DFT results

At the r²SCAN level, ZrGe2O6 (C2/c) shows a theoretical density of 4.30 g cm⁻³, a ΔE vs. competing phases of 75 meV/atom and a cohesive energy of 5.75 eV/atom.
At the r²SCAN level, Cu1 Er2 Ni1 (Amm2) shows a theoretical density of 9.62 g cm⁻³, a ΔE vs. competing phases of 2 meV/atom and a total density of states (TDOS) at E$_{F}$ of 0.54 per eV per atom.
At the r²SCAN level, B2 Hf1 O5 (P2$_{1}$/c) shows a theoretical density of 6.85 g cm⁻³, a ΔE vs. competing phases of -24 meV/atom and a cohesive energy of 7.16 eV/atom.
According to r²SCAN, ScCd5 (Cmmm) has a theoretical density of 7.89 g cm⁻³, a ΔE vs. competing phases of 11 meV/atom, a cohesive energy of 1.72 eV/atom and a total density of states (TDOS) at E$_{F}$ of 0.46 per eV per atom.
According to r²SCAN, PrYMg6 (R-3m) has a theoretical density of 3.11 g cm⁻³, a ΔE vs. competing phases of 2 meV/atom and a total density of states (TDOS) at E$_{F}$ of 0.46 per eV per atom.
According to r2SCAN+rVV10, Cr1 Te5 (P$\bar{1}$) has a theoretical density of 6.15 g cm⁻³, a ΔE vs. competing phases of 119 meV/atom, a cohesive energy of 2.78 eV/atom and a total density of states (TDOS) at E$_{F}$ of 0.19 per eV per atom.
According to r2SCAN+U, Cr1 Ni16 O48 Sr15 (P1) has a theoretical density of 5.30 g cm⁻³ and a ΔE vs. competing phases of 69 meV/atom.
According to r2SCAN+rVV10, zinc-blende GaSb has a theoretical density of 5.58 g cm⁻³ and a cohesive energy of 3.11 eV/atom. In experiments on it, the density is 5.62 g/cm³ (zincblende) and the cohesive energy is 134 kcal/mol (ZnS type, atomization enthalpy at 298 K, thermochemical cycle).
According to r²SCAN, Fe2Pt3Al (C2/m) has a theoretical density of 14.28 g cm⁻³, a ΔE vs. competing phases of 7 meV/atom, a cohesive energy of 5.58 eV/atom and a total density of states (TDOS) at E$_{F}$ of 0.37 per eV per atom.
At the r2SCAN+rVV10 level, TlGe3SbTe5 (Cm) shows a theoretical density of 6.62 g cm⁻³, a ΔE vs. competing phases of 41 meV/atom and a cohesive energy of 3.08 eV/atom.
According to r²SCAN, Bi1 C1 Hf3 (Cmcm) has a theoretical density of 13.39 g cm⁻³, a ΔE vs. competing phases of -5 meV/atom, a cohesive energy of 6.42 eV/atom and a total density of states (TDOS) at E$_{F}$ of 0.41 per eV per atom.
According to r²SCAN, HfPdGe (P21/m) has a theoretical density of 11.80 g cm⁻³, a ΔE vs. competing phases of -123 meV/atom, a cohesive energy of 5.64 eV/atom and a total density of states (TDOS) at E$_{F}$ of 0.21 per eV per atom.
According to vdW-DF3-opt2, As2 Se1 Te2 (R$\bar{3}$m) has a theoretical density of 6.07 g cm⁻³ and a ΔE vs. competing phases of -16 meV/atom.
According to r2SCAN+rVV10, C4H6O5N6 (P21) has a theoretical density of 1.83 g cm⁻³, a ΔE vs. competing phases of 520 meV/atom and a cohesive energy of 4.37 eV/atom.
At the r²SCAN level, Ag3 Ca2 Mg1 (P2$_{1}$/m) shows a theoretical density of 4.99 g cm⁻³, a ΔE vs. competing phases of 4 meV/atom, a cohesive energy of 2.69 eV/atom and a total density of states (TDOS) at E$_{F}$ of 0.50 per eV per atom.
According to r²SCAN, pyrite-type CdSe2 (Pa-3) has a theoretical density of 6.03 g cm⁻³, a ΔE vs. competing phases of 44 meV/atom and a cohesive energy of 2.51 eV/atom.
At the r²SCAN level, Ge1 O5 Sc2 (C2/c) shows a theoretical density of 4.58 g cm⁻³, a ΔE vs. competing phases of 59 meV/atom and a cohesive energy of 6.33 eV/atom.
At the r2SCAN+rVV10 level, Mg4 Pd5 Sb4 (R3m) shows a theoretical density of 7.33 g cm⁻³, a ΔE vs. competing phases of 8 meV/atom, a cohesive energy of 3.76 eV/atom and a total density of states (TDOS) at E$_{F}$ of 0.35 per eV per atom.
According to r2SCAN+rVV10, As1 In1 (P4/nmm) has a theoretical density of 6.50 g cm⁻³, a ΔE vs. competing phases of 294 meV/atom, a cohesive energy of 2.92 eV/atom and a total density of states (TDOS) at E$_{F}$ of 0.25 per eV per atom. In the lab, As1 In1 (F-43m) shows a cohesive energy of 130 kcal/mol. In the lab, As1 In1 (cubic, F-43m) shows a density of 5.67 g/cm³ (298 K).
At the r²SCAN level, Gd7 Mo12 O48 Tl1 (Cm) shows a theoretical density of 4.57 g cm⁻³, a ΔE vs. competing phases of 15 meV/atom and a cohesive energy of 6.00 eV/atom.
At the r²SCAN level, Fe3 Ni5 (I4/mmm) shows a theoretical density of 8.69 g cm⁻³, a ΔE vs. competing phases of 5 meV/atom, a cohesive energy of 4.77 eV/atom and a total density of states (TDOS) at E$_{F}$ of 0.53 per eV per atom.
At the r²SCAN level, Os2 U1 (P6$_{3}$/mmc) shows a theoretical density of 19.35 g cm⁻³, a ΔE vs. competing phases of 27 meV/atom, a cohesive energy of 7.39 eV/atom and a total density of states (TDOS) at E$_{F}$ of 1.13 per eV per atom. Experiment gives Os2 U1 (MgCu2 type (C15), Fd-3m) a density of 19.42 g/cm³ (297 K, X-ray powder diffraction).
At the r2SCAN+rVV10 level, Hg8 Ru1 Te12 Zn3 (P1) (spin-restricted) shows a theoretical density of 7.42 g cm⁻³, a cohesive energy of 2.16 eV/atom and a total density of states (TDOS) at E$_{F}$ of 0.041 per eV per atom.
According to r²SCAN, Al3 Ca2 Pd1 (Cm) has a theoretical density of 3.41 g cm⁻³, a ΔE vs. competing phases of 71 meV/atom, a cohesive energy of 3.70 eV/atom and a total density of states (TDOS) at E$_{F}$ of 0.34 per eV per atom.